Al3 Au2 Ni1 Zr3 (space group P-62m) by r²SCAN => density of states at the Fermi energy 0.35 per eV per atom